DFT results

crystal, theory, remark, upper-limit log10 k (k in s⁻¹) at 300 °C with 100 Pa of N2 as bath gas
the gas-phase reaction CH3CH2NH2 → C2H5 + NH2, a collision-limit estimate on ωB97M-V//PBE0-D3(BJ) with Lindemann falloff, not checked against measurements, -13.4